Computed values

Pb5HgS4Se2 [P-6m2]
functional: r2SCAN
calculated energy band gap: 0.29 eV